Computed values

Cu-site Mo at the symmetric tilt grain boundary with (112) boundary plane and [1-10] tilt axis in θ-CuAl2, solute on the Cu site 1.5 Å away from the interface plane, boundary area of 0.83 nm² per solute atom; r2SCAN (remark: not checked against measurements); energy change on moving the solute from a substitutional site in bulk CuAl2 to the segregation site -0.92 eV